| Compound | Symmetry | Method | Result |
|---|---|---|---|
| Nd₂Ru₃IrB₄ (neodymium ruthenium iridium boride) | P4̄m2, #115 | r²SCAN | bulk modulus 126 GPa |
| KScO₂ (potassium scandium oxide) | R3̄m, #166 | r²SCAN | lattice thermal conductivity in its best direction at 300 K by the Boltzmann equation in r2SCAN 11.31 W/(m K) |